Computed values

PaGdSr2O6 (Fm-3m) by DFT (r2SCAN) -> electron DOS effective mass 0.56 mₑ, effective conduction band density of states (300 K) 1.1e+19 per cm³, separation between the lowest conduction band and the next one of the same spin 0.09 eV, mh 1.0 mₑ, mh* (DOS) 5.2 mₑ, NV (300 K) 3e+20 per cm³
Sn2Sr6O (P2_1/c), Sn-119 Moessbauer spectrometry by DFT (r2SCAN) -> Sn isomer shift relative to CaSnO3 or SnO2 1.81 mm/s, tin quadrupole splitting Δ 0.30 mm/s, principal EFG component Vzz at the Sn site -3.24 ×10²¹ V/m², Sn-site field-gradient asymmetry parameter 0.84
AmKS2 (R-3m) by r2SCAN+rVV10 -> principal EFG component Vzz at the K site -1.50 ×10²¹ V/m², K-site field-gradient asymmetry parameter 0.00, magnitude of the K quadrupole coupling constant 2.18 MHz, highest nuclear quadrupole resonance frequency of potassium 1.09 MHz, principal EFG component Vzz at the S site 1.11 ×10²¹ V/m², S-site field-gradient asymmetry parameter 0.00
WSc2C2 (C2/c) by DFT (r2SCAN) (remark: metallic, and in good metals electrons carry most of the heat) -> κel at 300 K from the Wiedemann–Franz relation 22 W m⁻¹ K⁻¹, Pugh's ratio B/G 1.40, longitudinal acoustic velocity 6.62 km s⁻¹, shear sound velocity 4.00 km s⁻¹, mean acoustic wave velocity 4.43 km s⁻¹, θD 547 K, minimum lattice thermal conductivity 1.4 W m⁻¹ K⁻¹
MgNa2F4 (Pbam) by DFT (r2SCAN) -> shortest Mg–F bond length 1.95 Å, shortest Na–F bond length 2.27 Å
Rh2Te3 (R-3c) by DFT (r2SCAN) -> unscreened Drude plasma energy 1.99 eV, lowest-energy plasmon 18.84 eV, solar absorptance αs (opaque) 48 %, visible light transmittance of a 10 nm film 19 %, energy width ΔE of the hyperbolic window 0.00 eV, interband ε2 averaged over 800–2500 nm 28
KGaS2 (C2/c) by DFT (r2SCAN) -> mean net atomic charge of K from Bader analysis 0.84 e, mean net atomic charge of Ga from Bader analysis 1.31 e, mean net atomic charge of S from Bader analysis -1.08 e
Ga3Zn2Ba4 (C2/m) by DFT (r2SCAN) -> volume 31 Å³ per atom
C10H8O6Zn (C2/c) by r2SCAN+rVV10 -> shortest H–C bond length 1.08 Å, shortest C–O bond length 1.26 Å, dNN(C–C) 1.39 Å, shortest Zn–O bond length 1.95 Å
MgSr3Br8 (C222) by hybrid DFT (HSE06) -> calculated band-gap energy 5.6 eV
RbSbSeS (P-1) by r2SCAN+rVV10 -> magnitude of the Sb quadrupole coupling constant 313 MHz, highest nuclear quadrupole resonance frequency of antimony 86.7 MHz, principal EFG component Vzz at the Se site 27.6 ×10²¹ V/m², Se-site field-gradient asymmetry parameter 0.92, principal EFG component Vzz at the S site 12.6 ×10²¹ V/m², S-site field-gradient asymmetry parameter 0.76
RhLuO3 (Pnma) by r2SCAN shifted to the HSE06 gap -> refractive index in the long-wavelength limit 2.58, ε_inf 6.65, refractive index n (λ = 589 nm) 2.77, birefringence Δn at long wavelengths 0.126, optical anisotropy Δn (589 nm) 0.173, Abbe's number 9.2
Zn2Au4MgBa (R-3m) by DFT (r2SCAN) -> optical reflectivity R at 450 nm 65 %, optical reflectivity R at 550 nm 66 %, optical reflectivity R at 633 nm 77 %, optical reflectivity R at 650 nm 77 %
GaSrGeH (P3m1) by DFT (r2SCAN) -> energy separation ΔE to the next valence band 0.00 eV
VRhIr2 (Amm2) by DFT (r2SCAN) -> volume 14 Å³ per atom
Zn8Pt4Y (I4/mmm) by DFT (r2SCAN) -> interband part of Im ε(ω) at a photon energy of 0.5 eV 106, interband part of Im ε(ω) at a photon energy of 0.75 eV 62, interband part of Im ε(ω) at a photon energy of 1 eV 37, interband part of Im ε(ω) at a photon energy of 1.25 eV 22, interband part of Im ε(ω) at a photon energy of 1.5 eV 13, interband part of Im ε(ω) at a photon energy of 2 eV 8.3
Fe8O9 (P-1) by r2SCAN+U -> average Bader volume per Fe atom 8.9 Å3, average Bader volume per O atom 12.0 Å3
CuBiF5 (C2/c) by r2SCAN+U -> principal EFG component Vzz at the Bi site -3.46 ×10²¹ V/m², Bi-site field-gradient asymmetry parameter 0.07, magnitude of the Bi quadrupole coupling constant 35.3 MHz, highest nuclear quadrupole resonance frequency of bismuth 5.88 MHz, principal EFG component Vzz at the Cu site -22.5 ×10²¹ V/m², Cu-site field-gradient asymmetry parameter 0.63
Y4GeAs2Se (P2/m) by DFT (r2SCAN) -> G-modulus 51.7 GPa, E 127 GPa, Poisson coefficient 0.23, calculated density 5.50 g/cm^3, K 77.4 GPa, Ranganathan–Ostoja-Starzewski anisotropy index 0.58
GaCu2Ni9 (P4/mmm) by DFT (r2SCAN) (remark: metallic, and in good metals electrons carry most of the heat) -> Pugh's ratio B/G 2.44, longitudinal acoustic velocity 5.84 km s⁻¹, shear sound velocity 3.01 km s⁻¹, mean acoustic wave velocity 3.37 km s⁻¹, θD 453 K, minimum lattice thermal conductivity 1.3 W m⁻¹ K⁻¹
Cu2RhSr (Pmmn) by DFT (r2SCAN) -> shortest Rh–Cu bond length 2.48 Å, shortest Sr–Cu bond length 3.00 Å
Rb2Pb2AsP (P3m1) by r2SCAN+rVV10 -> calculated min. direct gap 0.80 eV, calculated band gap with SOC 0.45 eV
MoW2Se2S4 (P3m1) by r2SCAN+rVV10 -> S 3p orbital occupancy per atom 4.3, occupied S 3p band centre relative to the VBM -4.22 eV
2H-TaLiSe2 by DFT (r2SCAN) -> compression modulus 76 GPa
Al2Hf6N (Fm-3m) by DFT (r2SCAN) -> interband part of Im ε(ω) at a photon energy of 3 eV 15, interband part of Im ε(ω) at a photon energy of 5 eV 10
Pd9Hf2La (P4/mmm) by DFT (r2SCAN) (remark: metallic, and in good metals electrons carry most of the heat) -> Pugh's ratio B/G 2.19, longitudinal acoustic velocity 4.63 km s⁻¹, shear sound velocity 2.47 km s⁻¹, mean acoustic wave velocity 2.76 km s⁻¹, θD 321 K, minimum lattice thermal conductivity 0.82 W m⁻¹ K⁻¹
Ag3MgY4 (Pmmm) by DFT (r2SCAN) (remark: metallic, and in good metals electrons carry most of the heat) -> Pugh's ratio B/G 2.24, longitudinal acoustic velocity 4.11 km s⁻¹, shear sound velocity 2.17 km s⁻¹, mean acoustic wave velocity 2.43 km s⁻¹, θD 248 K, minimum lattice thermal conductivity 0.56 W m⁻¹ K⁻¹
WTa3 (R-3m) by DFT (r2SCAN) -> density of states at the Fermi level with spin-orbit coupling 1.02 per eV per atom, SOC-corrected cohesive energy 7.56 eV atom⁻¹
Cu2PbSiS4 (P3_221) by DFT (r2SCAN) -> energy above the convex hull 17 meV/atom, atomisation energy per atom 3.97 eV atom⁻¹, calculated density 5.09 g/cm^3, formation energy E_f calculated with spin–orbit coupling (SOC) -0.546 eV atom⁻¹ [expt.: Cu2PbSiS4 (α, trigonal): density = 5.0664 g/cm³ (calculated from X-ray cell)]
Ag2PdN4O8 (P2_1/c) by DFT (r2SCAN) -> stiffness coefficient c44 6.7 GPa, stiffness coefficient c55 5.4 GPa, stiffness coefficient c66 13.4 GPa, stiffness coefficient c15 -3.2 GPa, stiffness coefficient c25 -3.8 GPa, stiffness coefficient c35 6.1 GPa
InZnAu4Sc2 (R-3m) by DFT (r2SCAN) -> C_abs/V of a small sphere in water (400–700 nm) 24 μm²/μm³, C_abs/V of a small sphere in water (700–1350 nm) 4.0 μm²/μm³
ZrHoLiS4 (Imma) by DFT (r2SCAN) -> shortest Li–S bond length 2.44 Å, shortest Zr–S bond length 2.56 Å, shortest Ho–S bond length 2.70 Å